At the r²SCAN level, Zn-site Co (Co$_\text{Zn}$) in ordered ZnSe$_{0.25}$S$_{0.75}$ (space group #215) (ordered phase of the alloy) shows an unpaired electron count at charge +1 of 4, an unpaired electron count at charge 0 of 3, an unpaired electron count at charge -1 of 2, a m$_{loc}$(Co), q = +1, PAW-sphere projection of 2.63 Bohr magnetons, a m$_{loc}$(Co), q = 0, PAW-sphere projection of 2.45 Bohr magnetons and a m$_{loc}$(Co), q = -1, PAW-sphere projection of 1.83 Bohr magnetons.
At the PBEsol ΔSCF on r2SCAN+rVV10 geometries level, a Mg atom (in C5H5Mg; bonded to 5 C, and to 3 O of the surface) of the adsorbed product of the step O-H* + MgCp2 → O-Mg(C5H5)* + CpH on hydroxylated anatase TiO$_2$(001) slab with 4.7 terminally bound OH per nm² of surface (areal coverage of 0.78 per square nanometer) (remark: not checked against measurements; the real surface's full reconstruction is left out; the product may have lower forms) shows a Mg 2p3/2 core-level shift vs. Mg bonded to 10 C in gas-phase magnesocene of -1.16 eV.